First-principles data

When SrAg2GaS4(1 0 0) surface in I-42m, #121 (10.1 Å thick) is calculated with GGA-PBEsol, the work function is 5.97 eV.
We ran BEEF-vdW on La2PTe(11-20) surface in R3m, #160 (17.0 Å thick) and found that its work function is 3.21 eV.
We ran r²SCAN on a slab model of the (001) surface of Au2Cu3 (thickness: approx. 15 Å) (remark: doubtful) and found that its work function is 4.84 eV.
We ran GGA-PBEsol on the (11-20) surface of Mg2NiO3 in P-3m1 (6.0 Å film) and found that its work function is 3.91 eV.